A N substitutional on O (N_O) in rhombohedral KScO2 (space group #166) was studied in r2SCAN with HSE06 band edges, where its unpaired electron count at charge +3 equals 2, its unpaired electron count at charge +2 equals 1, its unpaired electron count at charge +1 equals 2, its unpaired electron count at charge 0 equals 1 and its unpaired electron count at charge -1 equals 0.00.
An As substitutional on N (As_N) in sinoite (Si2ON2) was studied in r2SCAN with HSE06 band edges (remark: further charges may be stable), where its unpaired electron count at charge +2 equals 0.00, its unpaired electron count at charge +1 equals 1, its unpaired electron count at charge 0 equals 0.00 and its unpaired electron count at charge -2 equals 0.00.
An O substitutional on Sb (O_Sb) in half-Heusler ScPtSb (space group #216) was studied in r2SCAN with HSE06 band edges, where its unpaired electron count at charge -1 equals 0.00, its unpaired electron count at charge -2 equals 1 and its unpaired electron count at charge -3 equals 2.
Fe on Mg's site in MgTe (space group F-43m) was studied in r2SCAN+rVV10 with HSE06 band edges, where its unpaired electron count at charge +1 equals 5, its unpaired electron count at charge 0 equals 4 and its unpaired electron count at charge -1 equals 3.
A N substitutional on O (N_O) in monoclinic Rb4ThMo4O16 (space group #15) (crystallographic site 8f, atomic coordinates (0.06, 0.44, 0.37)) was studied in r2SCAN with HSE06 band edges (remark: further charges may be stable), where its unpaired electron count at charge +3 equals 0.00, its unpaired electron count at charge +2 equals 1, its unpaired electron count at charge +1 equals 0.00 and its unpaired electron count at charge -1 equals 0.00.
Within r2SCAN with HSE06 band edges, the Mg self-interstitial (Mg_i) in tetragonal MgBeS2 (space group #122) (remark: further charges may be stable) is found to have an unpaired electron count at charge +2 of 0.00 and an unpaired electron count at charge +1 of 1.
Sr on Ag's site in BaAgP3O9 (space group P212121) was studied in r2SCAN with HSE06 band edges (remark: further charges may be stable), where its unpaired electron count at charge +1 equals 0.00 and its unpaired electron count at charge 0 equals 1.
A Zn vacancy defect (Vac_Zn) in monoclinic Ba2ZnSi2O7 (space group #15) was studied in r2SCAN with HSE06 band edges, where its unpaired electron count at charge +2 equals 0.00, its unpaired electron count at charge +1 equals 1, its unpaired electron count at charge 0 equals 0.00, its unpaired electron count at charge -1 equals 1 and its unpaired electron count at charge -2 equals 0.00.